compound  space group  functional  result  observed
BaPt2Sn  P63/mmc, hexagonal  r²SCAN  shear modulus 27 GPa; Young's modulus 71 GPa  -
Ba2PtO3  Immm  r2SCAN+rVV10  bulk modulus 106 GPa  -
(10-10)-oriented Sr6MgTh6F30 surface  R-3, rhombohedral  r2SCAN+rVV10  surface energy 0.8 J/m2  -
berlinite (AlPO4)  -  DD-RSH-CAM  theoretical band gap 10.9 eV  AlPO4 (phase not stated): optical gap 8.1 eV
(111)-oriented MnIrB surface  Cmcm, orthorhombic  r²SCAN  surface energy 2.0 J/m2  -
(31-1)-oriented RbGa4O(OH)3F8 surface  Cm, monoclinic  r²SCAN  surface energy 0.5 J/m2  -
Zr3N  P6322, hexagonal  LDA  bulk modulus 148 GPa  -
SmPS4  I41/acd, tetragonal  r²SCAN  energy of formation -1.3 eV/atom  -